Calculated properties

| Crystal | System | Theory | Remark | Quadrupole coupling C_Q of ⁶⁷Zn [MHz] | Field-gradient asymmetry η |
|---|---|---|---|---|---|
| amorphous-phase InGaZnO4 | Zn atom (neighbours O at 1.95, 1.97 and 2.00 Å; H at 1.63 Å; nearest metal Ga at 2.83 Å; 1.63 Å from the defect) at an O vacancy holding two H (charge 0; as two H on metals; the missing O was bonded to 1 In, 1 Ga and 1 Zn; nearest metals Ga at 1.8 Å, Zn at 2.2 Å, In at 2.3 Å, Zn at 2.8 Å and Ga at 3.6 Å) | HSE06 on r2SCAN geometries | such values missed their lab check; a learned potential made the glass; includes a lasting rearrangement of the glass | 17.8 | 0.47 |